Calculated properties

According to HSE06 on r²SCAN geometries, an O atom (bonded to 1 In, 1 Ga and 1 Zn; 3.26 Å from the defect) at interstitial H (charge -1; as H on metal; nearest metals Zn at 1.7 Å, In at 1.8 Å, Ga at 3.0 Å, Zn at 3.0 Å and Ga at 3.5 Å) in amorphous InGaZnO4 (cooled at 270 K/ps) (remark: such values missed their lab check; a learned potential made the glass; usually not the lowest form at this charge) has a ¹⁷O C_Q of 5.74 MHz.